formula & symmetry & case & method & length of lattice vector a [Å] & b [Å] & lattice parameter c [Å] & density ρ [g/cm³] & mean nearest-neighbour distance [Å] & min. O–1NN distance [Å] \\
\hline
CuNiGe₃O₈ & Cm, #8 & -1.5% biaxial strain in the (100) plane & HSE06 hybrid DFT & 9.849 & 5.573 & 4.843 & 5.943 & 1.871 & 1.810 \\